Mg2ScZrAu2In2 [P-4m2] by HSE06 hybrid DFT (remark: doubtful: it includes the strain energy of another functional's geometry) -> energy of formation -0.47 eV per atom
CuGa3P2Te2 [P-4m2], on the lattice of CuIn3P2Te2 by r2SCAN meta-GGA -> lowest optical phonon at the zone centre (negative if imaginary) 55.16 cm⁻¹